Computed values

DFT (r2SCAN) gives ScZrTi (P-6m2) an imaginary part of the interband dielectric function at 0.5 eV of 30, an imaginary part of the interband dielectric function at 0.75 eV of 48, an imaginary part of the interband dielectric function at 1 eV of 37, an imaginary part of the interband dielectric function at 1.25 eV of 24, an imaginary part of the interband dielectric function at 1.5 eV of 23 and an imaginary part of the interband dielectric function at 2 eV of 27.